Simulation summary

revTPSS run on LiBC (space group P63/mmc), (11-20) surface, thickness t = 5.5 Å finished: ionization potential (IP) = 4.1 eV
DFT-LDA run on SrHfB2C2 (space group P-3m1), P at the C position, site fraction 1/8 finished: N(E) within ~0.4 eV of EF = 0.250 states/eV per atom